According to DFT (PBEsol), Be2TeS in P-4m2, #115 has a me* of 0.34 m_0.